{"formula": "tetragonal Ce₅Si₃", "sg": "I4/mcm, tetragonal", "xc": "DFT (r2SCAN)", "largest atomic moment [μB]": 1.17, "magnetisation [T]": 0.40, "size of the spin polarisation at Fermi level [%]": 25, "lead of parallel spins over the best other order [meV per magnetic atom]": 27}
{"formula": "Zr3ZnC", "sg": "Cmcm", "xc": "DFT (r2SCAN)", "shear modulus [GPa]": 77, "Young's modulus [GPa]": 192}
{"formula": "orthorhombic Ti₂HfO₆", "sg": "Pbcn, orthorhombic", "xc": "r2SCAN+rVV10", "formation energy [eV/atom]": -3.54}
{"formula": "rhombohedral Co₃Y₂Si", "sg": "R3̄m, rhombohedral", "xc": "DFT (PBEsol)", "net magnetic moment [μB/atom]": 0.00}
{"formula": "rhombohedral MgLiF₃", "sg": "R3c, rhombohedral", "xc": "hybrid DFT (HSE06)", "theoretical band gap [eV]": 10.13}
{"formula": "tetragonal LaTlTe₄", "sg": "P4/nbm, tetragonal", "xc": "hybrid DFT (HSE06)", "theoretical least direct gap [eV]": 1.69, "theoretical band gap with spin-orbit coupling [eV]": 0.70}
{"formula": "monoclinic distrontium diborate (Sr₂B₂O₅)", "sg": "P2₁/c, monoclinic", "xc": "DFT (r2SCAN)", "depth of the self-trapped hole's level [eV]": 2.42, "hole self-trapping energy [eV]": 0.985}
{"formula": "rhombohedral Zn₂TeSe", "sg": "R3m, rhombohedral", "xc": "DFT (r2SCAN)", "density [g/cm³]": 5.46, "energy above competing phases [meV/atom]": 31, "cohesive energy [eV/atom]": 2.61}
{"formula": "cubic AlIn₇P₈", "sg": "F4̄3m, cubic", "xc": "r2SCAN+rVV10", "formation energy [eV/atom]": -0.39}
{"formula": "tetragonal ZnHgMg₂S₄", "sg": "I4̄2m, tetragonal", "xc": "evGW0 from r2SCAN", "least direct gap by evGW0 [eV]": 3.48}
{"formula": "orthorhombic GdNaGeO₄", "sg": "Pnma, orthorhombic", "xc": "DFT (r2SCAN)", "formation energy [eV/atom]": -2.63}
{"formula": "CeOsPN", "sg": "P4/nmm", "xc": "DFT (r2SCAN)", "elongation of the equilibrium shape": 1, "flatness of the equilibrium shape": 1.61, "share of the equilibrium shape on its main form of face [%]": 24, "mean surface energy of the equilibrium shape [J/m²]": 1.46, "formation energy of a 5 nm particle [eV per atom]": -0.973, "sphericity of the equilibrium shape": 0.93}
{"formula": "orthorhombic In₂NiCa", "sg": "Cmcm, orthorhombic", "xc": "DFT (r2SCAN)", "formation energy [eV/atom]": -0.44}
{"formula": "La2Zn5Sn", "sg": "Cmcm", "xc": "DFT (r2SCAN)", "mean energy of a set of vacancies [eV]": 1.53}
{"formula": "trigonal lithium hexafluorohafnate (Li₂HfF₆)", "sg": "P3̄1m, trigonal", "xc": "DFT (r2SCAN)", "shear modulus [GPa]": 43, "Young's modulus [GPa]": 106}
{"formula": "wurtzite aluminium nitride", "case": "put: acceptor, on: cation, density: 19, kelvin: 700, level: hse06", "xc": "the equilibrium of acceptors and holes (r2SCAN, with HSE06's dopant levels and band edges)", "log10 of the free holes per cm³ at 700 K": 9.4, "Fermi level at 700 K, above the valence-band top [eV]": 1.51}